Computed values

* bare Ru(0001), tetraisopropoxohafnium adsorbed on a full inhibitor layer of aniline (bound by aniline → C6H6N* + ½ H2; 1.9 per nm²), 1.57 nm² cell: transition-state theory on rev-vdW-DF2//r2SCAN+rVV10 (remark: not checked against measurements; with estimated vibrations) Arrhenius activation energy for molecular desorption (250 °C) 1.72 eV, log10 k_des (k_des in s⁻¹) for desorption of the intact molecule at 150 °C 1.1, log10 k_des (k_des in s⁻¹) for desorption of the intact molecule at 250 °C 5.0, log10 k_des (k_des in s⁻¹) for desorption of the intact molecule at 350 °C 7.6